Crystal; Space group; Case; observed; Functional; Result
KCdYF6; P312; -; -; HSE06; calculated band gap 7.23 eV
Ta2Zr4C3; P3m1; -; -; PBEsol; formation energy -0.60 eV/atom
wurtzite BeTe; No. 186; P = 2 GPa; -; PET-OMat-S (machine-learned potential); volume 22.0 Å³/atom
Ga3TeSe2; No. 8; -; -; r2SCAN+D3(BJ); hole mass (harmonic mean over directions) 0.315 m_e
Ca3GaO; No. 221; -; -; v2-sregTM; density of states within about 0.2 eV of the Fermi level 0.719 states/eV per atom
Li3MoSe3F3; No. 146; -; -; PBEsol; formation energy -1.59 eV/atom
CdRu2Al3; No. 123; -; -; HSE06; calculated band gap 0.00 eV
NbSnSSe3; P3m1; -; -; PBEsol+DMFT; "largest lasting moment of a d shell in the paramagnet 0.297 μB; largest instantaneous moment of a d shell 1.718 μB; mass enhancement of the quasiparticles 1.162"
TiSi2C3; No. 156; P = 10 GPa; -; r2SCAN; "lattice constant a 3.105 Å; lattice constant c 15.44 Å; density 3.609 g/cm³; mean distance to the nearest neighbour 1.889 Å; shortest distance from Si to its first shell of neighbours 1.833 Å; longest distance from Si to its first shell of neighbours 1.891 Å"
1T-HfSe2; No. 164; -1% strain applied along the [11-20] axis; "unstrained HfSe2 (P-3m1): density = 7.46 g/cm³; unstrained HfSe2 (hexagonal, P-3m1): a = 3.745, c = 6.16 Å"; r2SCAN+D3(BJ); "lattice constant a 3.740 Å; lattice constant c 6.210 Å; density 7.472 g/cm³; mean distance to the nearest neighbour 2.656 Å; shortest distance from Se to its first shell of neighbours 2.656 Å; longest distance from Se to its first shell of neighbours 2.664 Å"
AgCuGa2; No. 25; -; -; PBEsol; bulk modulus 100 GPa
Au2Zn3; No. 166; -; -; HSE06; volume 15.8 Å³/atom